According to r2SCAN+rVV10, orthorhombic Ba2MgPd2Al [Ibam, #72] has a volume-normalized absorption cross section of a small nanosphere in water (400–700 nm) of 30 μm²/μm³ and a volume-normalized absorption cross section of a small nanosphere in water (700–1350 nm) of 4.9 μm²/μm³.
According to r2SCAN meta-GGA, A15 Cr3Ge has a volume-normalized absorption cross section of a small nanosphere in water (400–700 nm) of 10 μm²/μm³ and a volume-normalized absorption cross section of a small nanosphere in water (700–1350 nm) of 3.6 μm²/μm³.
At the r2SCAN meta-GGA level, orthorhombic Sr2InSn5 [Immm, #71] shows a volume-normalized absorption cross section of a small nanosphere in water (400–700 nm) of 15 μm²/μm³ and a volume-normalized absorption cross section of a small nanosphere in water (700–1350 nm) of 2.3 μm²/μm³.
At the r2SCAN meta-GGA level, orthorhombic TcO2F [Imma, #74] shows a volume-normalized absorption cross section of a small nanosphere in water (400–700 nm) of 48 μm²/μm³ and a volume-normalized absorption cross section of a small nanosphere in water (700–1350 nm) of 9.5 μm²/μm³.
At the r2SCAN meta-GGA level, rhombohedral Ca6Al7 [R-3m, #166] shows a volume-normalized absorption cross section of a small nanosphere in water (400–700 nm) of 22 μm²/μm³ and a volume-normalized absorption cross section of a small nanosphere in water (700–1350 nm) of 4.7 μm²/μm³.
According to r2SCAN meta-GGA, Zr4Ga5Al [P4/m] has a volume-normalized absorption cross section of a small nanosphere in water (400–700 nm) of 13 μm²/μm³ and a volume-normalized absorption cross section of a small nanosphere in water (700–1350 nm) of 5.2 μm²/μm³.
At the r2SCAN meta-GGA level, V2RhC [R-3m] shows a volume-normalized absorption cross section of a small nanosphere in water (400–700 nm) of 11 μm²/μm³ and a volume-normalized absorption cross section of a small nanosphere in water (700–1350 nm) of 3.2 μm²/μm³.
At the r2SCAN meta-GGA level, cubic MoMnSb [F-43m, #216] shows a volume-normalized absorption cross section of a small nanosphere in water (400–700 nm) of 11 μm²/μm³ and a volume-normalized absorption cross section of a small nanosphere in water (700–1350 nm) of 3.7 μm²/μm³.